Computed values

With r2SCAN ΔSCF on r2SCAN+rVV10 geometries, we obtain for an F atom (in F3Si; bonded to Si; one of 3 alike) of reacted SiF4 (split into F3Si (on O) and F (on In)) on clean bixbyite In$_{2}$O$_{3}$(111) surface (adsorption density 0.56 nm⁻²) (remark: its lab check passed, but had no case like this; other products may be lower) a core-level F 1s binding energy (from the vacuum level of the adsorbate-free surface, calibrated to one measured line) of 692.22 eV.
Calculations on Hf(NH$_{3}$)Br$_{3}$* → Hf(HBr)(NH$_{2}$)Br$_{2}$* on Hf/N-terminated HfN(100) with harmonic transition-state theory on optB88-vdW//rev-vdW-DF2 (remark: the same calculation in rev-vdW-DF2 missed its lab check on barriers) yield a log10 of the forward rate constant in s⁻¹ (200 °C) of -3.4, a log10 of the forward rate constant in s⁻¹ (300 °C) of -0.5 and a log10 of the forward rate constant in s⁻¹ (400 °C) of 1.5.